DFT results

We ran r²SCAN on BaSr4Mg (P4/mmm) and found that its net magnetization is 0.01 μB per atom.
When CaPt2O6 (P-31m, #162) is calculated with r²SCAN, the imaginary part of the interband dielectric function at 0.5 eV is 13, the imaginary part of the interband dielectric function at 0.75 eV is 15, the imaginary part of the interband dielectric function at 1 eV is 4.1, the imaginary part of the interband dielectric function at 1.25 eV is 0.24, the imaginary part of the interband dielectric function at 1.5 eV is 0.77 and the imaginary part of the interband dielectric function at 2 eV is 0.83.
When LaFe2PaO8 (I-4m2, #119) is calculated with HSE06, the calculated Eg^dir is 2.02 eV and the calculated band gap with SOC is 1.67 eV.
When Pd3BiP (Pnma) is calculated with r²SCAN, the width of the hyperbolic frequency range is 0.00 eV and the mean imaginary part of the interband dielectric function from 800 to 2500 nm is 51.